First-principles data

- MgS₂ (Pa-3), -2% biaxial strain parallel to (001): r2SCAN meta-GGA D_calc 2.666 g/cm^3, average nearest-neighbor distance ⟨dNN⟩ 2.233 Å, d_min(Mg–first shell) 2.542 Å, distance from magnesium to the furthest atom in its first coordination sphere 2.607 Å, (001) out-of-plane strain 1.274 %
- Ga₂Al₅As₄Sb₃ (R3m): DFT (PBEsol) (remark: without LO-TO splitting) highest phonon wavenumber at q = 0 (without LO–TO splitting) 364 1/cm
- GeSi₅C₂ (Pmm2): DFT-LDA V/N 14 Å³/atom
- In₅As₂Sb₃ (R3m): DFT (PBEsol) mean density of states in a window of roughly ±0.2 eV centred on EF 0.047 states/eV per atom, arithmetic mean of the Voigt and Reuss shear moduli 21.79 GPa, aggregate Young's modulus Y (VRH) 56.60 GPa, elastic tensor component C11 79.45 GPa, elastic tensor component C12 32.55 GPa, elastic tensor component C13 27.59 GPa
- PdPtAs₄ (P2₁/c): MS2 (remark: doubtful) mean density of states in a window of roughly ±0.4 eV centred on EF 0.122 states/eV per atom
- KNaLiAsS4 (I-4): PET-MAD-S 1.6 (machine-learned potential) formation enthalpy -1.0 eV per atom
- M'-lutetium tantalate: DFT (PBEsol) (remark: without LO-TO splitting) highest phonon wavenumber at q = 0 (without LO–TO splitting) 805 1/cm
- Sr₅N₂S₂ (C2/m): mBEEF calculated Eg 1.4 eV
- Ti₂PtLiIn₂ (P-6m2), same cell size and shape as Ti₂PtPdIn₂: rSCAN mean density of states in a window of roughly ±0.2 eV centred on EF 0.766 states/eV per atom
- Hf4GeC2S (P-6m2): r2SCAN meta-GGA V/N 15 Å³/atom
- Hf2Ta3N4 (P-3m1): r2SCAN meta-GGA D_calc 14.74 g/cm^3, average nearest-neighbor distance ⟨dNN⟩ 2.210 Å, a-axis lattice constant 3.122 Å, lattice parameter c 12.75 Å, first-shell ⟨d⟩ at the Ta site 2.211 Å
- AuInAg (R-3m): r2SCAN meta-GGA formation enthalpy -0.1 eV per atom
- ecandrewsite (zinc metatitanate), +2.25% strain applied along the [0001] axis: DFT (PBEsol) low-frequency dielectric constant 27; vs expt.: unstrained ZnTiO3 (R-3): static permittivity 20 (at 1 MHz)
- BaSrO₄ (Cmmm): PBEsol+D3 calculated direct band gap 2.433 eV
- Cd₂HgZnTe₄ (P3m1): PET-OMAD-S (machine-learned potential) elastic tensor component C44 12.65 GPa, Hill-averaged Poisson ratio 0.345, longitudinal sound velocity vl (polycrystalline) 3.101 km/s, polycrystalline transverse sound velocity 1.508 km/s, elastic Debye temperature θD 157.6 K
- ZnGeTe2 (P3m1): DFT-LDA V/N 26 Å³/atom
- MAX-phase Zr₂InN: DFT-LDA mean density of states in a window of roughly ±0.2 eV centred on EF 0.393 states/eV per atom
- In₃BN₂P₂ (P-4m2), -1.5% biaxial strain parallel to (001): PET-OMAD-S (machine-learned potential) V/N 16 Å³/atom
- La₂AlSn (Amm2): MS0 formation enthalpy -0.7 eV per atom
- ScIn₂AlN₄ (R-3m): DFT (PBEsol) directionally averaged hole effective mass (harmonic mean) 0.575 m_0, arithmetic mean of the Voigt and Reuss shear moduli 117.0 GPa, aggregate Young's modulus Y (VRH) 294.7 GPa, elastic tensor component C11 382.5 GPa, elastic tensor component C12 131.9 GPa
- BeCu₂Cl₄ (I-42m): GFN1-xTB (tight binding) arithmetic mean of the Voigt and Reuss shear moduli 10.03 GPa, aggregate Young's modulus Y (VRH) 27.41 GPa, elastic tensor component C11 40.85 GPa, elastic tensor component C12 27.18 GPa, elastic tensor component C13 31.76 GPa
- Na₂SrGeBr₆ (R3): DFT (PBEsol) formation enthalpy -1.5 eV per atom
- LaRuC2 (Amm2): r2SCAN meta-GGA resistivity ρ at 300 K 68 uOhm cm
- 4H-silicon carbide, -1% biaxial strain parallel to (11-20): PET-OMAD-S (machine-learned potential) lattice thermal conductivity at 300 K, averaged over x, y and z 458.9 W/m·K, phonon thermal conductivity κph in the plane normal to c at 300 K 497.4 W/m·K, c-axis phonon thermal conductivity κph at T = 300 K 381.9 W/m·K, lattice thermal conductivity (κxx + κyy + κzz)/3 at 300 K with one isotope per element 518.2 W/m·K; vs expt.: SiC (4H, P63mc): thermal conductivity 4.9 W/(cm K) (very high purity, lightly n-type), thermal conductivity 4.8 W/(cm K) (single crystal, 5e+15 carriers per cm³, in the basal plane, 298 K, n-type, steady-state temperature difference); unstrained SiC (4H, P63mc): thermal conductivity 345 W/(m K) (single crystal, along c, 300 K, semi-insulating)